Within LAK, Li on the Mg site in Mg2 O3 Zn1 (space group P-3m1) (+1.2% equibiaxial strain in (0001) ∥ cubic {111}, replacing 1 in every 8) is found to have a computed maximum bandgap in the neighbourhood of the Fermi energy of 4.485 eV and a computed E_gap (HOMO-LUMO) of 0.000 eV.